First-principles data

rev-vdW-DF2 + harmonic transition-state theory run on penetration of atomic nitrogen into the silicon-terminated (112) surface of tetragonal-phase WSi2, the most weakly bound atom of an adsorbed layer of 4.8 N atoms/nm² (4 per cell), with the others left on the surface, from its most stable site on the surface to that up to 2.15 Å deep (remark: not checked against measurements; the saddle leads to a state with a displaced host atom) finished: log₁₀(k/s⁻¹) at 200 °C = -6.6, log₁₀(k/s⁻¹) at 300 °C = -3.2, log₁₀(k/s⁻¹) at 400 °C = -0.8
r2SCAN+rVV10 + harmonic transition-state theory on rescaled rev-vdW-DF2 geometries and vibrations run on near-surface O diffusion into the Sc-terminated ScSi(010) slab, axes c < a < b, the most weakly bound atom of an adsorbed layer of 5.2 O atoms/nm² (3 per cell), with the others left on the surface, from its most stable site up to 2.15 Å deep to that 2.15 to 4.3 Å deep (remark: not checked against measurements; rough, as the saddle is mainly a motion of other atoms; the saddle leads to a state with a displaced host atom) finished: log₁₀(k/s⁻¹) at 200 °C = 3.1, log₁₀(k/s⁻¹) at 300 °C = 4.9, log₁₀(k/s⁻¹) at 400 °C = 6.2
RPBE + harmonic transition-state theory on rescaled rev-vdW-DF2 geometries and vibrations run on inward diffusion of H at the TiN(100) surface, 1.4 H atoms/nm², from its most stable site up to 2.15 Å deep to that 2.15 to 4.3 Å deep, no tunneling (remark: not checked against measurements) finished: log₁₀(k/s⁻¹) at 200 °C = 1.9, log₁₀(k/s⁻¹) at 300 °C = 3.9, log₁₀(k/s⁻¹) at 400 °C = 5.3
transition-state theory on r2SCAN+rVV10 run on amorphous SiOCN with 11% H (modelled as Si40O40N18C10H14), reaction Si-N + CH3OH → Si-OCH3 + H-N of one molecule with one Si-N bond, at one 1.75 Å bond picked for a low product, with the attacked Si bonded to 2 O and 2 N, and the leaving N to 3 Si at angles of 125° and 126° to the bond (remark: not checked against measurements; the glass is a bond-switching model; may be several orders of magnitude too high; no tunnelling or back reaction) finished: log10 of the rate constant in s⁻¹ from the pre-reaction complex at 25 °C = -13.5, log10 per-bond rate (s⁻¹, equilibrated with 1 bar of gas, 25 °C) = -13.5
RPBE + harmonic transition-state theory on rescaled rev-vdW-DF2 geometries and vibrations run on outward O diffusion at Ru(10-11), 1.5 O atoms/nm², from its most stable site 2.15 to 4.3 Å deep to that up to 2.15 Å deep (remark: the same calculation in rev-vdW-DF2 missed its lab check) finished: log₁₀(k/s⁻¹) at 200 °C = -0.5, log₁₀(k/s⁻¹) at 300 °C = 1.9, log₁₀(k/s⁻¹) at 400 °C = 3.5
r2SCAN+rVV10 + harmonic transition-state theory on rescaled rev-vdW-DF2 geometries and vibrations run on inward B diffusion at the C54 TiSi2(131) surface with Si/Ti termination, axes a < b < c, 1.4 B atoms/nm², from its most stable site on the surface to that up to 2.15 Å deep (remark: not checked against measurements; a lower minimum on the outer side makes the barrier from there higher; the saddle leads to a state with a displaced host atom) finished: log₁₀(k/s⁻¹) at 200 °C = 7.8, log₁₀(k/s⁻¹) at 300 °C = 8.7, log₁₀(k/s⁻¹) at 400 °C = 9.3
transition-state theory on r2SCAN+rVV10 run on vitreous InGaZnO4, reaction Ga-O + NH3 → Ga-NH2 + H-O of one molecule with one Ga-O bond, at one 1.84 Å bond picked as typical, with the attacked Ga bonded to 4 O, and the leaving O to 2 Ga and 1 Zn at angles of 115° and 122° to the bond (remark: not checked against measurements; a learned potential made the glass; other bonds change too; the search is unsure in glasses with a metal; includes the molecule's move from another atom, where it may react more easily; the attacked bond doesn't fully break; no tunnelling or back reaction) finished: log10 of the rate constant in s⁻¹ from the pre-reaction complex at 400 °C = 6.8, log10 of the rate constant in s⁻¹ from the pre-reaction complex at 900 °C = 9.6
RPBE + harmonic transition-state theory on rescaled rev-vdW-DF2 geometries and vibrations run on N migration at Nb(110) (toward the bulk), 1.6 N atoms/nm², from its most stable site up to 2.15 Å deep to that 2.15 to 4.3 Å deep (remark: the same calculation in rev-vdW-DF2 missed its lab check) finished: log₁₀(k/s⁻¹) at 200 °C = -2.2, log₁₀(k/s⁻¹) at 300 °C = 0.5, log₁₀(k/s⁻¹) at 400 °C = 2.3